First-principles data

SrB2PtO6 (R-3), Al substituting for B, 1 in 8 | DFT-HSE06 | ΔE$_{sub}$: -0.23 eV
intermetallic Hf$_2$ZrCo$_3$ (P4/mmm), copper at the cobalt position (14-fold site), 1 in every 12 substituted | PET-OMat-S (machine-learned potential) | ΔE$_{sub}$: 0.59 eV
CoTeS, P substituting for S in a sheet, 1 in 12 | PET-OMat-S (machine-learned potential) | ΔE$_{sub}$: 0.27 eV
ZnS (P3m1), Na substituting for Zn (site 2 of 8), 1 in 24 | DFT-HSE06 (remark: doubtful: it includes the strain energy of another functional's geometry) | ΔE$_{sub}$: 1.89 eV
intermetallic Fe$_4$Co$_3$Pd (I4/mmm), nickel at the cobalt position (next to 4 Co and 8 Fe), 1 in every 12 substituted | DFT-r2SCAN (remark: doubtful: it relaxed to a cell whose proportions differ from the given one's by over 8%) | ΔE$_{sub}$: 0.45 eV
Ba$_4$B$_2$N$_4$O (Cmce), gallium at the boron position, 1 in every 8 substituted | SevenNet-0 (machine-learned potential) (remark: doubtful: the cell isn't fully relaxed) | ΔE$_{sub}$: 3.35 eV
In$_3$AlAs$_2$Sb$_2$ (Amm2), mercury at the indium position (site 2 of 2), 1 in every 12 substituted | DFT-HSE06 (remark: doubtful: it includes the strain energy of another functional's geometry) | ΔE$_{sub}$: 1.22 eV
titanium dioxide (P3$_1$21), chlorine at the oxygen position, 1 in every 18 substituted | vdW-DF-C09 (remark: doubtful: it includes the strain energy of another functional's geometry) | ΔE$_{sub}$: 2.96 eV
InAl5As2Sb4 (P3m1), Se substituting for Sb (site 3 of 4), 1 in 12 | r2SCAN-L (remark: doubtful: it includes the strain energy of another functional's geometry) | ΔE$_{sub}$: -0.06 eV
4H-tin disulfide, scandium at the tin position, 1 in every 8 substituted | r2SCAN+rVV10 | ΔE$_{sub}$: -2.50 eV
iridium germanide (IrGe$_4$) (P3$_1$21), sodium at the germanium position (site 2 of 3), 1 in every 24 substituted | PET-OMat-S (machine-learned potential) | ΔE$_{sub}$: 0.76 eV
intermetallic SrCa$_2$Pt$_9$ (R-3m), sodium at the strontium position, 1 in every 4 substituted | vdW-DF2 (remark: doubtful: it includes the strain energy of another functional's geometry) | ΔE$_{sub}$: 1.90 eV
In2MnZr2S6 (C2/m), Pb substituting for In, 1 in 6 | MACE-MPA-0 (machine-learned potential) (remark: not the ground state) | ΔE$_{sub}$: 0.27 eV
Hf5ZrC4N2 (P3m1), Cl substituting for C (site 1 of 4), 1 in 16 | PET-OMAD-S (machine-learned potential) | ΔE$_{sub}$: 2.60 eV
Sc4AlN5 (I4/m), Sn substituting for Sc, 1 in 12 | DFT-r2SCAN | ΔE$_{sub}$: 5.43 eV
D022 VPt$_3$ (I4/mmm), lithium at the platinum position (site 2 of 2), 1 in every 24 substituted | SevenNet-0 (machine-learned potential) | ΔE$_{sub}$: -0.36 eV
calcium nickel antimonide (Ca$_6$NiSb$_2$) (P-62m), arsenic at the antimony position, 1 in every 12 substituted | DFT-HSE06 | ΔE$_{sub}$: -0.11 eV
α-quartz germanium dioxide, sodium at the germanium position, 1 in every 9 substituted | DFT-HSE06 | ΔE$_{sub}$: 5.95 eV
CsGaSe2 (C2/c), Si substituting for Ga, 1 in 8 | DFT-HSE06 (remark: doubtful: it includes the strain energy of another functional's geometry) | ΔE$_{sub}$: 2.15 eV
bismuth aluminum oxide (Bi$_2$Al$_4$O$_9$) (Pbam), germanium at the oxygen position (site 3 of 4), 1 in every 18 substituted | MS0 (remark: doubtful: it includes the strain energy of another functional's geometry) | ΔE$_{sub}$: 9.63 eV
beta′-molybdenum trioxide, sodium at the molybdenum position (6-fold site), 1 in every 8 substituted | DFT-r2SCAN | ΔE$_{sub}$: 11.59 eV
A15 V$_3$Sn, arsenic at the tin position, 1 in every 8 substituted | PET-MAD-S 1.6 (machine-learned potential) | ΔE$_{sub}$: -1.62 eV
Nb5Cu4Si4 (I4/m), Pd substituting for Cu, 1 in 12 | DFT-HSE06 | ΔE$_{sub}$: -0.66 eV
Ti$_4$Ga$_2$CN (P-3m1), vanadium at the titanium position (next to 3 C), 1 in every 16 substituted | r2SCAN+SOC (remark: doubtful: it includes the strain energy of another functional's geometry) | ΔE$_{sub}$: 0.51 eV